Calculated properties

- 6R-TaS2, hafnium-for-tantalum substitution (site 1 of 2), substitution level 1/8: LDA (remark: doubtful: it includes the strain energy of another functional's geometry) substitutional energy -1.2 eV
- monoclinic Ag3Zn4Al2 (C2/m, #12), copper-for-silver substitution (next to 2 Ag, 4 Al and 6 Zn), substitution level 1/12: rev-vdW-DF2 (remark: doubtful: it includes the strain energy of another functional's geometry) substitutional energy 0.0 eV
- tetragonal Li2LaAlO4 (I-42m, #121), cadmium-for-lithium substitution, substitution level 1/8: SevenNet-l3i5 (machine-learned potential) substitutional energy 4.1 eV
- wurtzite ZnTe, scandium-for-zinc substitution, substitution level 1/18: PET-OMat-S (machine-learned potential) substitutional energy -0.6 eV
- Pt3B (P2221), Ga substituting for B, 1 in 8: HSE06 (remark: doubtful: it includes the strain energy of another functional's geometry) substitutional energy 0.8 eV
- cubic W4AlSe8 (F-43m, #216), bromine-for-selenium substitution (4-fold site), substitution level 1/16: HSE06 substitutional energy 0.4 eV
- Mo (Im-3m), Si substituting for Mo, 1 in 32: HSE06 (remark: doubtful: it includes the strain energy of another functional's geometry) substitutional energy -0.6 eV
- monoclinic Au2Ag5Zn4 (C2/m, #12), nickel-for-zinc substitution (next to 7 Ag, 2 Au and 3 Zn), substitution level 1/12: r2SCAN substitutional energy 0.6 eV
- perovskite RbCaH3, strontium-for-calcium substitution, substitution level 1/8: PET-OMat-S (machine-learned potential) substitutional energy 0.3 eV
- CuAl2-type FeGe2, antimony-for-germanium substitution, substitution level 1/16: PBEsol substitutional energy 0.7 eV
- MgZn7S7Te (P1), Bi substituting for Zn (site 3 of 7), 1 in 14: r2SCAN substitutional energy 3.3 eV
- CsRb3K2As2 (P3m1), Sn substituting for As (next to 1 Cs, 3 K and 7 Rb), 1 in 8: MACE-MPA-0 (machine-learned potential) substitutional energy 1.1 eV